Computed values

TaSi₄C₃Ge₂ (R3m)
functional: rev-vdW-DF2
theoretical density: 5.643 g/cc
nearest-neighbor distance averaged over all atoms: 2.098 Å
a: 3.040 Å
unit cell dimension c: 52.35 Å
mean distance between the Ta site and its first-shell neighbors: 2.109 Å